Sc2MnAlBi in P63/mmc; r2SCAN+rVV10; atomic volume: 21.8 Å³/atom